r2SCAN+rVV10 predicts that an unsupported (001) slab of rutile TiO2 (space group P42/mnm) containing 10 cation layers (2 × (one O → 2 Cl) per face, 2×2 cell, 84 Å²) (remark: not checked against measurements) has a bond length averaged over cation layer 1 as counted from each of the two surfaces of 1.936 Å, a bond length averaged over cation layer 2 as counted from each of the two surfaces of 1.888 Å, a bond length averaged over cation layer 3 as counted from each of the two surfaces of 1.941 Å, a bond length averaged over cation layer 4 as counted from each of the two surfaces of 1.945 Å and a bond length averaged over cation layer 5 as counted from each of the two surfaces of 1.948 Å.